Simulation summary

Within r²SCAN ΔSCF on r²SCAN+rVV10 geometries, a C atom (in a molecule with no bond to the surface; bonded to 3 F and C; one of 2 alike) of intact adsorbed hexafluoroacetylacetone (enol) on a-SiO2 (4.1 Si-CH3/nm²) (surface coverage 0.69 nm⁻²) (remark: not checked against measurements; one small patch, and a learned potential made the glass; at best metastable, as a reacted form is lower) is found to have a core-level C 1s binding-energy shift (relative to C bonded to 3 F and C in gaseous Hhfac, 1.32, 1.34, 1.35 and 1.54 Å from its heavy neighbours) of -1.17 eV, an initial-state part of the C 1s shift (relative to C bonded to 3 F and C in gaseous Hhfac, 1.32, 1.34, 1.35 and 1.54 Å from its heavy neighbours) of -0.39 eV and a final-state (screening) part of the C 1s shift (relative to C bonded to 3 F and C in gaseous Hhfac, 1.32, 1.34, 1.35 and 1.54 Å from its heavy neighbours) of -0.78 eV.